- monoclinic HfO2(-111) hydroxylated to 2.3 OH/nm² at terminal sites and 2.3 OH/nm² at bridging sites, reaction O-H* + HfCp(NMe2)3 → O-Hf(C5H5)(NMe2)2* + HNMe2 (HfCp(NMe2)3 = (cyclopentadienyl)tris(dimethylamido)hafnium), 1.31 nm² periodic slab model: r2SCAN+rVV10 partial charge of the reacting H atom at the transition state from Bader analysis 0.60 e, partial charge of the reacting Hf atom at the transition state from Bader analysis 2.45 e, partial charge of the reacting N atom at the transition state from Bader analysis -1.22 e
- wurtzite CoO(0001) with 5.7 bridging OH per nm² (a model of cobalt's native oxide), reaction C3H9OSi* + H* → C3H10OSi at a full inhibitor layer of (dimethylamino)trimethylsilane (bound by SiMe3(NMe2) + H* → SiC3H9* + C2H7N; 2.8 per nm²), 1.40 nm² cell: r2SCAN+rVV10 (remark: the saddle may be that of another motion) partial charge of the reacting H atom at the transition state from Bader analysis 0.59 e
- hydroxylated rutile-type SnO2(110) with 4.7 μ1-OH and 4.7 μ2-OH per nm², reaction O-H* + RuCp2 → O-Ru(C5H5)* + CpH (RuCp2 = bis(cyclopentadienyl)ruthenium), 1.29 nm² periodic slab model: r2SCAN+rVV10 (remark: other bonds change too; sensitive to the slab's thickness) partial charge of the reacting H atom at the transition state from Bader analysis 0.15 e, partial charge of the reacting Ru atom at the transition state from Bader analysis 0.80 e